detailed balance with unit sticking on rev-vdW-DF2 gives NH$_{3}$ on Al-terminated Ni$_{2}$Al$_{3}$(10-11) (remark: this method missed its lab check on binding energies) a log10 of the desorption rate constant in s⁻¹ at 200 °C of 4.2, a log10 of the desorption rate constant in s⁻¹ at 300 °C of 6.1 and a log10 of the desorption rate constant in s⁻¹ at 400 °C of 7.4.